Computed values

HSE06+D3(BJ)//r2SCAN+rVV10 run on nickel cluster (n = 6) on a bare alpha-phase Al2O3(0001) substrate, before reaction with the surface (remark: the same calculation in r2SCAN+rVV10 missed its lab check; the program warned about an electronic state; the flat form isn't level) finished: energy of the heaped or upright form less the flat-lying form = 0.85 eV
RPBE run on a 5-atom Cu cluster on Ru(0001), unreacted with the surface (remark: the same calculation in r2SCAN+rVV10 missed its lab check) finished: energy of the heaped or upright form less the flat-lying form = 0.79 eV
DFT-PBEsol run on molybdenum cluster (n = 4) on a graphene support, before reaction with the surface (remark: the same calculation in r2SCAN+rVV10 missed its lab check) finished: energy of the heaped or upright form less the flat-lying form = -0.79 eV
HSE06+D3(BJ)//r2SCAN+rVV10 run on 6-atom Co cluster on α-SiO2(101) (cristobalite) with a surface F density of 4.9 nm⁻², before reaction with the surface (remark: the same calculation in r2SCAN+rVV10 missed its lab check; the program warned about an electronic state) finished: energy of the heaped or upright form less the flat-lying form = -1.49 eV
HSE06+D3(BJ)//r2SCAN+rVV10 run on adsorbed cobalt cluster of 2 atoms on clean MgO(100), before reaction with the surface (remark: the same calculation in r2SCAN+rVV10 missed its lab check) finished: energy of the heaped or upright form less the flat-lying form = 0.07 eV
RPBE run on a 4-atom Mn cluster on TiN(111), with a full layer of NH in the places of the next N, unreacted with the surface (remark: the same calculation in r2SCAN+rVV10 missed its lab check; rests on an intact structure that is metastable against reacting with the surface; an idealized termination) finished: energy of the heaped or upright form less the flat-lying form = -0.61 eV
rev-vdW-DF2 run on Ir_6 on β-Si3N4(10-10) (4.5 NH2 nm⁻² and 4.5 NH nm⁻²), before reaction with the surface (remark: the same calculation in r2SCAN+rVV10 missed its lab check; may include a change of the surface itself; an atom lies within the surface; the flat form isn't level) finished: energy of the heaped or upright form less the flat-lying form = -0.30 eV
r2SCAN+rVV10 run on 3-atom Co cluster adsorbed on Si(111) whose top Si atoms each carry one CH3, before reaction with the surface (remark: this method missed its lab check; may include a change of the surface itself; an atom lies within the surface; the flat form isn't level) finished: energy of the heaped or upright form less the flat-lying form = 2.03 eV
r2SCAN+rVV10 run on a 4-atom Ag cluster on monolayer WSe2, unreacted with the surface (remark: this method missed its lab check; the flat form may be barely stable, or a saddle) finished: energy of the heaped or upright form less the flat-lying form = -0.14 eV
rev-vdW-DF2 run on monolayer WS2 with an adsorbed W_6 cluster, before reaction with the surface (remark: the same calculation in r2SCAN+rVV10 missed its lab check) finished: energy of the heaped or upright form less the flat-lying form = -2.98 eV
r2SCAN+rVV10 run on a 3-atom Ru cluster on W(110), unreacted with the surface (remark: this method missed its lab check) finished: energy of the heaped or upright form less the flat-lying form = 3.74 eV
DFT-PBEsol run on a 3-atom Au cluster on bare monoclinic HfO2(-111), unreacted with the surface (remark: the same calculation in r2SCAN+rVV10 missed its lab check) finished: energy of the heaped or upright form less the flat-lying form = 0.15 eV
DFT-PBEsol run on Sb ad-cluster of 4 atoms on Ti(0001), before reaction with the surface (remark: the same calculation in r2SCAN+rVV10 missed its lab check; the program warned about an electronic state; the slab's magnetism may be an artefact) finished: energy of the heaped or upright form less the flat-lying form = 4.69 eV
rev-vdW-DF2 run on a 5-atom Au cluster on monolayer MoS2, unreacted with the surface (remark: the same calculation in r2SCAN+rVV10 missed its lab check; the flat form isn't level) finished: energy of the heaped or upright form less the flat-lying form = -0.30 eV
r2SCAN+rVV10 run on adsorbed zinc cluster of 2 atoms on clean AlN(10-10), before reaction with the surface (remark: this method missed its lab check; the heaped form may be barely stable, or a saddle) finished: energy of the heaped or upright form less the flat-lying form = 0.52 eV
rev-vdW-DF2 run on W_6 cluster on a 1T-HfS2 monolayer, before reaction with the surface (remark: the same calculation in r2SCAN+rVV10 missed its lab check; rests on an intact structure that is metastable against reacting with the surface; the flat form isn't level) finished: energy of the heaped or upright form less the flat-lying form = -2.86 eV